1. GeIn₂Se [I4₁/amd]: r2SCAN+rVV10 theoretical electronic band gap 0.00 eV
2. Co₄Ir [I4/m]: r²SCAN density 12.06 g/cm^3, energy relative to competing phases 23 meV atom⁻¹, atomization energy per atom 5.18 eV/atom, total density of states (TDOS) at E_F 0.72 per eV per atom